First-principles data

Formula	Space group	Functional	Magnetocrystalline anisotropy constant K (r2SCAN) [MJ/m³]	E_MCA per magnetic atom from r2SCAN [meV]	r2SCAN orbital moment on the atom with the largest magnetic moment [μB]
orthorhombic Bi2MnSc	Pnnm	r²SCAN with spin-orbit coupling in second variation	0.52	0.346	0.076
NaMnWCl6	P312	r²SCAN with spin-orbit coupling in second variation	0.71	0.488	0.001
cubic Cl6KOs	F-43m	r²SCAN with spin-orbit coupling in second variation	0.65	0.917	-0.055
monoclinic FeLi3O4	P2/c	r²SCAN with spin-orbit coupling in second variation	0.04	0.016	0.001